Simulation summary

ordered Ge0.75Si0.25 (P-4m2) was studied in vdW-DF, where its GH equals 42.92 GPa, its aggregate Young's modulus Y (VRH) equals 102.7 GPa, its elastic tensor component C11 equals 121.6 GPa, its elastic tensor component C12 equals 13.86 GPa, its elastic tensor component C13 equals 34.48 GPa and its elastic tensor component C33 equals 97.65 GPa.